Simulation summary

A C atom (in a molecule with no bond to the surface; bonded to 3 H and Si; one of 3 alike) of intact adsorbed SiMe3(NMe2) on OH-terminated amorphous SiO<sub>2</sub> (4.1 OH nm⁻²) (adsorbate coverage of 0.69 per nm²) was studied in r²SCAN ΔSCF on r²SCAN+rVV10 geometries (remark: not checked against measurements; one small patch, and a learned potential made the glass; the surface is metastable, as it has a lower form), where its C 1s binding energy shift vs. C bound to 3 H and Si in gas-phase DMATMS equals -0.24 eV.
A C atom (bonded to 2 H, C and S) of intact adsorbed EtSH on clean (10-10) surface of β-Si<sub>3</sub>N<sub>4</sub> (adsorbate coverage of 0.76 per nm²) was studied in r²SCAN ΔSCF on r²SCAN+rVV10 geometries (remark: not checked against measurements; less sure, as electrons probably drifted into a level that the hole pulls down), where its ΔBE(C 1s) relative to C bonded to 2 H, C and S in gaseous C2H5SH equals 0.62 eV and its final-state (screening) part of the C 1s shift (relative to C bonded to 2 H, C and S in gaseous EtSH) equals -1.31 eV.
Within PBEsol ΔSCF on r²SCAN+rVV10 geometries, a C atom (in C5HF6O2; bonded to H and 2 C) of reacted hexafluoroacetylacetone (enol) (split into C5HF6O2 (on Hf) and H (on O)) on hydroxylated m-HfO<sub>2</sub>(001) slab with 7.6 bridge-bonded OH per nm² of surface (adsorbate coverage of 0.95 per nm²) (remark: not checked against measurements; other products may be lower) is found to have a C 1s BE shift from C bonded to H and 2 C in Hhfac vapor of -1.98 eV.
Within RPBE ΔSCF on r²SCAN+rVV10 geometries, a C atom (in C8H20N2Si; bonded to 2 H, N and C; one of 4 alike) of reacted SiH2(NEt2)2 (split into C8H20N2Si (on Ir) and 2 × H (on Ir)) on bare Ir(111) slab (adsorbate coverage of 0.63 per nm²) (remark: not checked against measurements; other products may be lower; a charge-transfer final state, so the main line may lie higher) is found to have a core-level C 1s binding-energy shift (relative to C bonded to 2 H, N and C in gaseous SiH2(NEt2)2, after adding the adsorbate-free surface's work function) of 0.12 eV.
Within HSE06 ΔSCF on r²SCAN+rVV10 geometries, a C atom (bonded to 2 H, C and S) of intact adsorbed BuSH on hydroxylated m-ZrO<sub>2</sub>(-111) slab with 4.5 bridge-bonded OH per nm² of surface (adsorbate coverage of 0.75 per nm²) (remark: not checked against measurements; at best metastable, as a reacted form is lower; a bond of the surface opens) is found to have a core-level C 1s binding-energy shift (relative to C bonded to 2 H, C and S in gaseous BuSH) of -1.14 eV.
A C atom (bonded to 3 H and C; 2.1 Å above the adsorbate-free surface's top heavy atom; one of 2 alike) of intact adsorbed AlEt3 on Ge(100)-p(2×2) (clean, buckled dimers) (adsorbate coverage of 0.78 per nm²) was studied in HSE06 ΔSCF on r²SCAN+rVV10 geometries (remark: not checked against measurements; at best metastable, as a reacted form is lower), where its carbon 1s core-electron binding energy shift (ΔCEBE) relative to the C site bonded to 3 H and one C in gaseous Al(C2H5)3 equals -1.42 eV.
A C atom (bonded to 3 H and N; one of 6 alike) of intact adsorbed SiH(NMe2)3 on clean (101) face of TiO<sub>2</sub> in the anatase structure (adsorbate coverage of 0.86 per nm²) was studied in r²SCAN ΔSCF on r²SCAN+rVV10 geometries (remark: not checked against measurements; at best metastable, as a reacted form is lower), where its C 1s XPS chemical shift vs. gas-phase SiH[N(CH3)2]3 (C bonded to 3 H and N) equals -0.28 eV, its initial-state contribution to ΔE<sub>B</sub>(C 1s), referenced to the C site with one N and 3 H neighbors in HSi[N(CH3)2]3(g) equals 1.08 eV and its final-state (screening) part of the C 1s shift relative to C bonded to 3 H and N in gaseous SiH(NMe2)3 equals -1.36 eV.
Within RPBE ΔSCF on r²SCAN+rVV10 geometries, a C atom (in C8H22N2Si; bonded to 3 H and C; C-C 1.53 Å) of reacted SiH2(NHtBu)2 (turned into C8H23N2Si (with H from the slab, on Ru)) on Ru(0001), with a full layer of H in fcc hollows (coverage 0.63 per nm²) (remark: not checked against measurements; other products may be lower; the hole is probably overscreened in this small cell) is found to have a core-level C 1s binding-energy shift (relative to C bonded to 3 H and C in gaseous SiH2(NHtBu)2, after adding the adsorbate-free surface's work function) of -0.53 eV.